{"compound": "hexagonal Ti2AlC", "space_group": "#194", "system": "cleavage on the (11-20) plane, MAX-phase structure, cut between atomic planes 1.53 Å apart, with Ti, Al and C outermost on both sides", "method": "RPBE on rescaled r2SCAN geometries", "remark": "not checked against measurements", "rigid W_sep (both faces together, unrelaxed) [J/m²]": 4.82, "rigid-block cohesive strength estimated at the separation of maximum traction in r2SCAN [GPa]": 31.8}
{"compound": "orthorhombic Mo2C", "space_group": "#60", "system": "cleavage on the (100) plane, ζ-Fe2N-type structure, axes a < c < b, a cut that shares one atomic plane's atoms between the two sides, with C outermost on both sides", "method": "PBEsol on rescaled r2SCAN geometries", "remark": "not checked against measurements; this cut was chosen for its relaxed work, and a flat one may break fewer bonds", "rigid W_sep (both faces together, unrelaxed) [J/m²]": 7.58, "rigid-block cohesive strength estimated at the separation of maximum traction in r2SCAN [GPa]": 52.6}
{"compound": "rhombohedral GeTe", "space_group": "#160", "system": "cleavage on the (0001) plane, polar rhombohedral structure, cut between atomic planes 2.24 Å apart, with Ge outermost on one side and Te on the other", "method": "PBEsol on rescaled r2SCAN geometries", "remark": "not checked against measurements; may depend on the slab's thickness", "rigid W_sep (both faces together, unrelaxed) [J/m²]": 0.767}
{"compound": "cubic BN", "space_group": "#216", "system": "cleavage on the (111) plane, cut between atomic planes 1.56 Å apart, with B outermost on one side and N on the other", "method": "r2SCAN+rVV10 on r2SCAN geometries", "remark": "not checked against measurements; the slab has begun to turn into another phase; may depend on the slab's thickness", "rigid W_sep (both faces together, unrelaxed) [J/m²]": 13.77}
{"compound": "bcc W(110) metal-to-metal contact with an interfacial layer of melt-quenched TiN, ca. 5 Å thick", "system": "the lowest in energy of 3 small samples, listed from the bottom up, close-packed rows parallel", "method": "RPBE", "remark": "the same calculation in r2SCAN missed its lab check; a learned potential made the glass; the film has reacted with the leads", "W_sep,rigid at the weakest cut [J/m²]": 4.37, "relaxed work of separation at the weakest rigid cut [J/m²]": 3.26, "unrelaxed Wad, lower W/TiN [J/m²]": 5.60, "unrelaxed separation work between the TiN and the overlying W [J/m²]": 5.04}